Simulation summary

r²SCAN+U+rVV10 run on ZnFeInO4 (zinc iron indium oxide) (No. 74) finished: magnetic moment per atom = 0.00 Bohr magnetons per atom
PBE run on C5 Si4 Zr1 (No. 160) finished: theoretical density = 3.89 g/cm³, formation energy ΔE_cp relative to the most competing phases = 222 meV/atom, cohesive energy = 6.49 eV atom⁻¹
r²SCAN+rVV10 run on Rb2ZrF6 (rubidium zirconium fluoride) (No. 164) finished: magnetic moment per atom = 0.00 Bohr magnetons per atom
r2SCAN run on Rh-Ga compound RhGa (No. 194) finished: magnetic moment per atom = 0.00 Bohr magnetons per atom